With r²SCAN on r²SCAN+rVV10 geometries, we obtain for an O atom (in C6H15O6Si; bonded to 2 O) of the adsorbed product of the step O-Si(OEt)3* + O3 → O-Si(OEt)2(OCHMe-OOOH)* (earlier: Si(OEt)4 binds at O-H and loses OEt as EtOH) on α-cristobalite SiO2(101) with 4.9 single silanols per nm² (coverage 0.61 per nm²) (remark: the product may have lower forms) a Bader charge on O in the ground state of -0.05 e.

Calculations on Sr on Hf's site next to interstitial Cu in monoclinic HfO2 in P21/c (charge -1) with r²SCAN yield a QTAIM charge of a single O atom 1.6 Å away from the defect centre of -1.28 e, a QTAIM charge of a single O atom 1.7 Å away from the defect centre of -1.28 e, a QTAIM charge of a single O atom 2.4 Å away from the defect centre of -1.29 e, a QTAIM charge of a single O atom 2.6 Å away from the defect centre of -1.35 e, a QTAIM charge of a single Hf atom 2.7 Å away from the defect centre of 2.60 e and a QTAIM charge of a single Hf atom 2.8 Å away from the defect centre of 2.59 e.

Calculations on Ca on Zr's site next to F on O's site in monoclinic ZrO2 in P21/c (charge -1, on the O site with 3 Zr at 2.05 to 2.16 Å, atom: O with 2 Zr at 1.96 to 2.07 Å and 1 Ca at 2.20 Å, 2.2 Å from the defect) with r²SCAN yield a ground-state Bader charge of O of -1.29 e and a change in O Bader charge relative to the perfect crystal of 0.01 e.

With r²SCAN, we obtain for a defect pair of a silver-on-zinc substitution and a zinc-site vacancy (Ag_{Zn}–V_{Zn}) in zincite (zinc(II) oxide) (charge -1, atom: O with 2 Zn at 1.90 Å and 1 Ag at 1.93 Å, 1.9 Å from the defect) a ground-state Bader charge of O of -1.04 e.

With r²SCAN, we obtain for Ge on Y's site next to interstitial H in cubic Y2O3 in Ia-3 (charge 0, on the Y site with 6 O at 2.28 Å, atom: O with 3 Y at 2.14 to 2.25 Å, 2.7 Å from the defect) a ground-state Bader charge of O of -1.43 e and a change in O Bader charge relative to the perfect crystal of 0.04 e.

With r²SCAN on r²SCAN+rVV10 geometries, we obtain for a surface O atom (bonded to H and 2 Al, and to Zr of the adsorbate; level with the adsorbate-free surface's top heavy atom) beside the adsorbed product of the step O-H* + O-Zr(C5H5)(NMe2)2* → (O)2Zr(C5H5)(NMe2)* + HNMe2 (earlier: ZrCp(NMe2)3 binds at O-H and loses NMe2 as HNMe2) on surface-hydroxylated (0001) α-Al2O3 (areal density of bridging OH = 15.3 nm⁻²) (surface coverage 0.73 nm⁻²) (remark: the product may have lower forms) a Bader charge on O in the ground state of -1.47 e and a q_Bader(O) with the core hole (hole charge included) of -0.94 e.

With r²SCAN on r²SCAN+rVV10 geometries, we obtain for a surface O atom (bonded to 2 H and 2 La; donating an H bond to F, donating an H bond to O; 0.1 Å above the adsorbate-free surface's top heavy atom) beside reacted HF (split into F (on La) and H (on O)) on hydroxyl-terminated hexagonal La2O3(0001) with a surface OH density of 10.0 nm⁻² (surface coverage 0.83 nm⁻²) (remark: one of several forms of this termination; the surface is metastable, as it has a lower form; other products may be lower) a Bader charge on O in the ground state of -1.42 e.